Computed values

We ran HSE06 on r²SCAN geometries on an O atom (bonded to 3 In and 1 Ga; 3.57 Å from the defect) at an O vacancy (charge 0; the missing O was bonded to 4 In; nearest metals In at 1.8 Å, In at 1.9 Å, In at 2.4 Å, In at 2.5 Å and Ga at 3.5 Å) in a-InGaO (In:Ga = 2:1) (remark: such values missed their lab check; a learned potential made the glass) and found that its quadrupole coupling C_Q of ¹⁷O is 1.89 MHz.